DFT results

| crystal | symmetry | case | functional | result | measured |
|---|---|---|---|---|---|
| Ge1 O4 Zr1 | P21/c, No. 14 | (010) surface plane, 7.0-Å-thick slab | hybrid DFT (HSE06) | calculated smallest direct gap 4.503 eV | - |
| Na2PdH6 | Fm-3m | (111) surface, 4.2 Å film | r²SCAN-L | calculated smallest direct gap 4.054 eV | - |
| Mg3 Se4 Sn1 | I-42m, No. 121 | (100) surface plane, 15.4-Å-thick slab | hybrid DFT (HSE06) | calculated smallest direct gap 0.370 eV | - |
| Be1 Se2 Zn1 | - | (010)-oriented film, slab thickness ca. 8 Å, Miller indices {110} referred to the underlying cubic lattice | HSE12s | calculated smallest direct gap 3.604 eV | - |
| CdSiP2 chalcopyrite | - | (110) surface plane, 18.0-Å-thick slab | HISS+SOC | calculated smallest direct gap 2.178 eV | bulk CdSiP2 (I-42d): smallest direct gap = 2.71 eV (300 K, reflectance spectra) |
| Au1 La1 O3 | P21/m, No. 11 | (100) surface plane, 11.4-Å-thick slab | HSEsol | calculated smallest direct gap 3.294 eV | - |
| Cd1 Pb4 Te5 | - | (100)-oriented film, slab thickness ca. 8 Å, Miller indices {322} in the underlying cubic lattice, Se substitution at the outermost Te positions | hybrid DFT (HSE06) | calculated smallest direct gap 1.014 eV | - |
| Cl4 Cu2 Zn1 | I-42m, No. 121 | (101) surface plane, 14.2-Å-thick slab | hybrid DFT (HSE06) | calculated smallest direct gap 3.381 eV | - |
| YCuSe2 | P3m1 | (11-20) surface, 8.1 Å film | hybrid DFT (HSE06) | calculated smallest direct gap 2.613 eV | - |
| O1 Zn1 | I4/m, No. 87 | - | hybrid DFT (HSE06) | calculated smallest direct gap 2.772 eV | O1 Zn1 (wurtzite, P63mc): band gap = 3.37 eV (bulk) |
| K1 La1 S2 | R-3m, No. 166 | - | GW (G₀W₀@r²SCAN) | calculated smallest direct gap 4.244 eV | - |
| As2 Se1 Te2 | R-3m, No. 166 | - | r²SCAN+D3(BJ) | calculated smallest direct gap 0.661 eV | - |
| O6 Sc1 Ta1 Zr1 | P42nm, No. 102 | (100) surface plane, 9.6-Å-thick slab | WC | calculated smallest direct gap 3.445 eV | - |
| Mg2CdS3 | Fdd2 | - | hybrid DFT (HSE06) | calculated smallest direct gap 3.567 eV | - |
| K2 Mo1 O2 S2 | C2/c, No. 15 | - | DFT (r2SCAN) | calculated smallest direct gap 2.514 eV | - |
| Al2S2Se | C2/m | sheet, 1 layer | MGGAC | calculated smallest direct gap 3.983 eV | - |
| trigonal Li2ZrF6 | - | (10-11) surface plane, 12.6-Å-thick slab | DFT-PBEsol | calculated smallest direct gap 6.453 eV | - |
| As1 H1 Li2 Sr1 | Cmcm, No. 63 | (100) surface plane, 6.3-Å-thick slab | hybrid DFT (HSE06) | calculated smallest direct gap 2.002 eV | - |
| GeO | Pca21 | sheet, 1 layer | hybrid DFT (HSE06) | calculated smallest direct gap 4.522 eV; hole mass (harmonic mean over directions) 1.899 m_e | - |
| KNaC2 | Pnma | (010) surface, 13.6 Å film | DFT-PBEsol | calculated smallest direct gap 3.628 eV | - |
| As1 Rh1 S1 | Pca21, No. 29 | (010) surface plane, 17.3-Å-thick slab | DFT-PBEsol | calculated smallest direct gap 0.304 eV | - |
| Bi4SeTe5 | C2/m | (010) surface, 8.7 Å film | hybrid DFT (HSE06) | calculated smallest direct gap 0.580 eV | - |
| Hg1 In4 P4 S1 | R3m, No. 160 | (11-20) surface plane, 8.3-Å-thick slab | hybrid DFT (HSE06) | calculated smallest direct gap 2.025 eV | - |
| Ta2NiGe | P21/m | (010) surface, 5.4 Å film | hybrid DFT (HSE06) | calculated smallest direct gap 0.372 eV | - |